First-principles data

crystal & space group & method & result & expt. \\
\hline
SrInBi & P4/nmm & r2SCAN+rVV10 & volumetric mass density 6.32 g/cm^3; formation energy with respect to competing phases 147 meV per atom; E_coh 2.95 eV atom⁻¹; DOS at E_F 0.38 per eV per atom & - \\
orthorhombic MgSiO3 & Pbcn & r2SCAN & volumetric mass density 3.10 g/cm^3; formation energy with respect to competing phases 6 meV per atom; E_coh 6.04 eV atom⁻¹ & density 3.1 g/cm³ (protoenstatite, 293 K) \\
orthorhombic V4SiC2 & Cmcm & r2SCAN & volumetric mass density 5.59 g/cm^3; formation energy with respect to competing phases 54 meV per atom; E_coh 6.11 eV atom⁻¹; DOS at E_F 0.53 per eV per atom & - \\
zircon-type LuCrO4 & - & r2SCAN+U & volumetric mass density 6.39 g/cm^3; formation energy with respect to competing phases -7 meV per atom & - \\
Gd3CdAlS7 & P63 & r2SCAN & volumetric mass density 5.32 g/cm^3; formation energy with respect to competing phases 46 meV per atom; E_coh 4.96 eV atom⁻¹ & - \\
cubic chromium tin sulfide Cr4SnS8 & F-43m & r2SCAN & volumetric mass density 3.79 g/cm^3; formation energy with respect to competing phases 16 meV per atom; E_coh 4.04 eV atom⁻¹ & - \\
Ba2CuScO4 & P4/mmm & r2SCAN+U & volumetric mass density 5.46 g/cm^3; formation energy with respect to competing phases -38 meV per atom & - \\
tetragonal calcium manganese fluoride CaMn2F6 & P42/mnm & r2SCAN+U & volumetric mass density 3.47 g/cm^3; formation energy with respect to competing phases 32 meV per atom & - \\
monoclinic Ta6Nb3Te2S3 & P21/m & r2SCAN+rVV10 & volumetric mass density 10.84 g/cm^3; formation energy with respect to competing phases 4 meV per atom; E_coh 6.68 eV atom⁻¹; DOS at E_F 0.45 per eV per atom & - \\
monoclinic Y6C3Te2 & C2/m & rev-vdW-DF2 & volumetric mass density 5.38 g/cm^3 & - \\
orthorhombic intermetallic VW3 & Immm & r2SCAN & volumetric mass density 16.43 g/cm^3; formation energy with respect to competing phases 8 meV per atom; E_coh 7.23 eV atom⁻¹; DOS at E_F 0.40 per eV per atom & - \\
orthorhombic intermetallic CaAg3Ga2 & Cmmm & r2SCAN & volumetric mass density 7.15 g/cm^3; formation energy with respect to competing phases 49 meV per atom; E_coh 2.98 eV atom⁻¹; DOS at E_F 0.33 per eV per atom & - \\